First-principles data

crystal	space group	case	functional	remark	volume [Å³/atom]
AsB4P2Sb	P-4m2, tetragonal	-	PET-OMAD-S (machine-learned potential)	-	13.5
Au3Ta	Pmmn, orthorhombic	-	PBEsol	-	16.9
Bi2LiO6Ru	R3, rhombohedral	-	HISS	not the ground state	12.5
Nb2PdSi2	Immm, orthorhombic	+0.75% strain applied along the [100] axis	PET-OMat-S (machine-learned potential)	-	15.6